Calculated properties

compound  symmetry  theory  remark  theoretical smallest vertical QP gap minus fundamental QP gap (G₀W₀ without e–h interaction) [eV]
LiSi2P3  Cmc21  G0W0 from r2SCAN  -  0.16
ordered Hf0.75Ti0.25O2  No. 121  G0W0 from r2SCAN  -  0.15
CsH3SSe  No. 8  G0W0 from r2SCAN  -  0.02
In2Li2Mg5O9  No. 12  G0W0 from r2SCAN  -  0.10
Ti3SnO8  P2  G0W0 from r2SCAN  -  0.20
O6S4Zr5  No. 139  G0W0 from r2SCAN  -  0.00
HfMoO10V2  No. 31  G0W0 from r2SCAN  -  0.08
C13Fe4O12S4  No. 2  G0W0 from r2SCAN  -  0.00
brannerite-type magnesium metavanadate  No. 12  G0W0 from r2SCAN  -  0.02
InS6Sb3  No. 36  G0W0 from r2SCAN  -  0.00
C16CrF48S7  No. 1  G0W0 from r2SCAN  -  0.00
Cs2Li4NaSbTe2  No. 139  G0W0 from r2SCAN  -  0.00
O4Sr5Te  No. 63  G0W0 from r2SCAN  -  0.04
Mg3NF3  Pm-3m  G0W0 from r2SCAN  -  0.00
K2NiF4-type strontium orthotitanate  -  G0W0 from r2SCAN  -  0.29
Dy4O5S  No. 164  G0W0 from r2SCAN  4f levels left out  0.08
BrCd2HS4Zn2  No. 11  G0W0 from r2SCAN  -  0.00
HfO3Sn  No. 148  G0W0 from r2SCAN  -  1.15
perovskite calcium stannate  -  G0W0 from r2SCAN  -  0.11
PbGe2O5  P21/c  G0W0 from r2SCAN  -  0.34
Y7As3Se6  C2/m  G0W0 from r2SCAN  -  0.03
C4H2BN  R3m  G0W0 from r2SCAN  -  0.56